formula & system & functional & remark & result \\
\hline
the fourth transition state in the aqueous cleavage of the Mo-O bond of MoO2(OH)-OMoO2OH (a cluster model of MoO3) by acetic acid & 3 further explicit waters, etchant at 1 mol/L, a path on which the metal first binds the new group; at this point: Mo-O breaks & B3LYP-D4/C-PCM & - & distance between the central Mo and the leaving O 3.271 Å; imaginary-mode frequency ν$_i$ (magnitude) 42 1/cm \\
gaseous Mo(acac)⁻ & quintet, anion of: (acetylacetonato)molybdenum & ωB97X-D3(BJ) & a ground state's spin is unsure & distance from the molybdenum centre to a ligand oxygen atom 1.995 Å; angle between two Mo–O bonds 91 ° \\
gaseous MoO(Me-amd) & name: (N,N'-dimethylacetamidinato)oxomolybdenum & ωB97X-D3(BJ) & - & Mo–O distance 1.682 Å; distance from the molybdenum centre to a ligand nitrogen atom 2.132 Å; angle between two Mo–N bonds 62 °; bond angle ∠(N–Mo–O) 134 ° \\
gaseous MoOCl(NEt2)⁻ & doublet, anion of: chloro(diethylamido)oxomolybdenum & ωB97X-D3(BJ) & - & Mo–O distance 1.680 Å; Mo–Cl distance 2.364 Å; Mo–N distance 2.003 Å; bond angle ∠(Cl–Mo–N) 116 °; bond angle ∠(Cl–Mo–O) 121 °; bond angle ∠(N–Mo–O) 123 ° \\
gaseous MoO2Cl(NMe2) & name: chloro(dimethylamido)dioxomolybdenum & ωB97X-D3(BJ) & - & distance from the molybdenum centre to a ligand oxygen atom 1.675 Å; Mo–Cl distance 2.279 Å; Mo–N distance 1.895 Å; bond angle ∠(Cl–Mo–N) 108 °; bond angle ∠(Cl–Mo–O) 110 °; bond angle ∠(N–Mo–O) 108 ° \\
gaseous MoO2Cl(NEt2)⁺ & doublet, cation of: chloro(diethylamido)dioxomolybdenum & ωB97X-D3(BJ) & the ion is at best metastable & distance from the molybdenum centre to a ligand oxygen atom 1.652 Å; Mo–Cl distance 2.219 Å; Mo–N distance 2.088 Å; bond angle ∠(Cl–Mo–N) 114 °; smallest angle subtended at molybdenum by its chlorine and oxygen neighbours 112 °; maximum Cl-Mo-O angle 114 ° \\
gaseous Mo(O2CH)⁺ & quintet, cation of: (formato)molybdenum & ωB97X-D3(BJ) & - & distance from the molybdenum centre to a ligand oxygen atom 2.048 Å; angle between two Mo–O bonds 64 ° \\
gaseous MoOBr4⁻ & doublet, anion of: tetrabromooxomolybdenum & ωB97X-D3(BJ) & - & Mo–O distance 1.633 Å; distance from the molybdenum centre to a ligand bromine atom 2.492 Å; smallest ∠(Br–Mo–Br) 86 °; ∠(Br–Mo–Br)_max 149 °; bond angle ∠(Br–Mo–O) 105 ° \\
gaseous MoO2(NH2)2 & name: diamidodioxomolybdenum & ωB97X-D3(BJ) & - & distance from the molybdenum centre to a ligand oxygen atom 1.678 Å; distance from the molybdenum centre to a ligand nitrogen atom 1.934 Å; angle between two Mo–N bonds 111 °; bond angle ∠(N–Mo–O) 108 °; angle between two Mo–O bonds 114 ° \\
gaseous Mo(OMe)⁻ & quintet, anion of: methoxomolybdenum & ωB97X-D3(BJ) & - & Mo–O distance 1.971 Å \\
gaseous Mo(thd)3 & thd: 2,2,6,6-tetramethyl-3,5-heptanedionato & PBE0-D3(BJ) & - & r(Mo-O) between the central atom and the ligand 2.058 Å; intrinsic atomic orbital (IAO) charge of the central Mo atom 1.43 e; q(Mo) of the central atom from Bader analysis 2.12 e \\
gaseous MoOI2⁻ & doublet, anion of: diiodooxomolybdenum & ωB97X-D3(BJ) & - & Mo–O distance 1.650 Å; distance from the molybdenum centre to a ligand iodine atom 2.657 Å; angle between two Mo–I bonds 125 °; bond angle ∠(I–Mo–O) 117 ° \\